Simulation summary

Compound & Space group & Functional & Modulus of elasticity in shear [GPa] & Modulus of elasticity in tension [GPa] \\
\hline
delafossite CuFeO$_{2}$ & R$\bar{3}$m, no. 166 & r²SCAN+U & 50 & 135 \\
anti-K2NiF4-type Sr$_{4}$P$_{2}$O & - & r²SCAN+rVV10 & 38 & 93 \\
PbTi2O6 & C2/m & r²SCAN+U & 66 & 173 \\
antiperovskite Mn$_{3}$RhN & Pm$\bar{3}$m, no. 221 & DFT (r2SCAN) & 93 & 233 \\